{"formula": "trigonal lanthanum scandium oxide (LaScO3)", "sg": "P3m1", "xc": "GGA-PBE", "hole conductivity effective mass (directional harmonic mean) [mₑ]": 1.911}
{"formula": "Ge2ZrTiO6", "sg": "P4mm", "xc": "SCAN", "hole conductivity effective mass (directional harmonic mean) [mₑ]": 0.658}
{"formula": "tetragonal Ba2O6SnTi", "sg": "P4/mmm", "case": "biaxial ε_∥ = -1%, (110) plane", "xc": "GGA-PBE", "remark": "doubtful", "hole conductivity effective mass (directional harmonic mean) [mₑ]": 1.076}
{"formula": "NaBiZr2O6", "sg": "Fm-3m", "xc": "SCAN", "remark": "doubtful", "hole conductivity effective mass (directional harmonic mean) [mₑ]": 1.740}